Simulation summary

Q: What does r2SCAN+U give for inverse spinel NiAl₂O₄ (P4₁22, #91)?
A: The distance between the nearest aluminum and oxygen atoms is 1.78 angstrom and the distance between the nearest nickel and oxygen atoms is 2.03 angstrom.